First-principles data

formula  system  method  shortest Ga-S distance (center to ligand) [Å]  longest Ga-S distance (center to ligand) [Å]  smallest S-Ga-S angle [degrees]  largest S-Ga-S angle [degrees]
gaseous Ga(SH)3⁺  doublet, cation of: tris(sulfanyl)gallium  ωB97X-D3(BJ)  2.121  2.247  81  142